Computed values

crystal & system & theory & remark & electronic reaction energy [eV] & reaction free energy with each gas at 1 bar (200 °C) [eV] & reaction free energy with each gas at 1 bar (300 °C) [eV] & reaction free energy with each gas at 1 bar (400 °C) [eV] \\
\hline
reaction 9 Cu(acac)2(g) + 22 Al(CH3)3(g) → Cu9Al4(s) + 18 Al(acac)(CH3)2(g) + 30 CH3(g) & acac: acetylacetonate & rev-vdW-DF2 & this method missed its lab check, putting depositions too far uphill & 4.21 & -7.02 & -8.93 & -10.83 \\
reaction Zr(CH3)2Cp2(g) + 37/6 SiH2Cl2(g) → ZrSi2(s) + CpH(g) + 25/6 SiCl2(g) + 7/2 C2H4(g) + 13/6 H2(g) + 4 HCl(g) & - & r2SCAN+rVV10//rev-vdW-DF2 & this method missed its lab check, putting depositions too far uphill & 11.98 & 6.54 & 5.46 & 4.38 \\
gas-to-solid reaction forming one W(s) from WCl$_{6}$(g) and 3/2 N$_{2}$H$_{4}$(g), with 3/2 N$_{2}$(g) and 6 HCl(g) as by-products & - & rev-vdW-DF2 & this method missed its lab check, putting depositions too far uphill & 0.96 & -3.12 & -3.82 & -4.52 \\
the reaction Co(CH2CHCH2)(CO)3(g) + 3/2 HCHO(g) → Co(s) + 3/2 C2H2(g) + 9/2 CO(g) + 5/2 H2(g) & - & r2SCAN+rVV10//rev-vdW-DF2 & this method missed its lab check, putting depositions too far uphill & 6.84 & 2.15 & 1.32 & 0.50 \\